| formula | space group | case | functional | wire-grid extinction ratio (ER) at λ = 365 nm [dB] | optical transmission through the wire-grid polarizer (WGP) at 365 nm [%] |
|---|---|---|---|---|---|
| Ni3(PO4)(P2O7) | #14 | gap: HSE06, wavelength: 365, period: 100, width: 30, height: 150 | Meep, on r2SCAN with the gap of HSE06 | 2.0 | 87 |
| Ti2ZnB2 | #65 | - | Meep, on r2SCAN | 28.3 | 65 |
| Fe3GaSi2 | P6/mmm | - | Meep, on r2SCAN | 24.3 | 66 |
| Au2HfIn | Fm-3m | - | Meep, on r2SCAN | 24.9 | 65 |
| Zr3MoRuGa | #156 | - | Meep, on r2SCAN | 37.4 | 66 |
| V5S8 (pentavanadium octasulfide) | #12 | - | Meep, on r2SCAN+rVV10 with the gap of HSE06 | 22.1 | 69 |
| HfZnAl | #74 | gap: HSE06, wavelength: 365, period: 100, width: 30, height: 150 | Meep, on PBEsol | 34.2 | 65 |
| TaNiB | #63 | - | Meep, on r2SCAN | 38.9 | 64 |
| monoclinic nickel(II) tungstate | - | - | Meep, on r2SCAN+U with the gap of HSE06 | 0.4 | 96 |
| GdCdSn | P-62m | - | Meep, on r2SCAN | 31.9 | 67 |
| 2H-TaS2 | P63/mmc | - | Meep, on r2SCAN | 17.8 | 72 |
| Ti4Fe2As3 | #38 | - | Meep, on r2SCAN | 25.7 | 65 |
| Sc2ZrN3 | #71 | - | Meep, on r2SCAN | 8.8 | 79 |
| CuPdO2 | #47 | - | Meep, on r2SCAN | 12.0 | 72 |
| MnTa3Se8 | #44 | - | Meep, on r2SCAN+rVV10 | 22.4 | 68 |
| UNiAs2 | P4/nmm | - | Meep, on r2SCAN | 29.7 | 65 |
| Pa2Co6C | #225 | - | Meep, on r2SCAN | 46.9 | 60 |
| LaFeGe3 | #107 | - | Meep, on r2SCAN | 34.7 | 65 |
| Ca2RuIrO6 | #12 | - | Meep, on r2SCAN with the gap of HSE06 | 5.7 | 79 |
| ThRu3Si2 | #191 | - | Meep, on r2SCAN | 30.2 | 65 |
| Zr2CN | R-3m | - | Meep, on r2SCAN | 17.9 | 70 |
| BaAuSi | P213 | - | Meep, on r2SCAN | 25.8 | 66 |
| MgCr2Se4 | Fd-3m | - | Meep, on r2SCAN with the gap of HSE06 | 19.6 | 70 |
| Fe13Co2 | #12 | - | Meep, on r2SCAN | 36.1 | 65 |
| Sc4GeTe3 | Cmmm | gap: HSE06, wavelength: 365, period: 100, width: 30, height: 150 | Meep, on PBEsol | 29.4 | 65 |
| La6Ir3Sn | #140 | gap: HSE06, wavelength: 365, period: 100, width: 30, height: 150 | Meep, on r2SCAN | 28.0 | 66 |
| Ni3V2O8 | Cmce | - | Meep, on r2SCAN with the gap of HSE06 | 0.4 | 96 |
| Er5CuS4 | #12 | - | Meep, on r2SCAN+rVV10 | 9.3 | 64 |
| BaV4O9 | #85 | - | Meep, on r2SCAN+U with the gap of HSE06 | 0.0 | 96 |
| Sr2Au9Zn3 | #21 | - | Meep, on r2SCAN+rVV10 | 17.9 | 62 |
| trirutile Cr2WO6 | - | gap: G0W0, wavelength: 365, period: 100, width: 30, height: 150 | Meep, on r2SCAN+U with the gap of VASP's G₀W₀@r2SCAN | 11.5 | 78 |
| CaPb2RuO6 | #148 | - | Meep, on r2SCAN | 7.1 | 76 |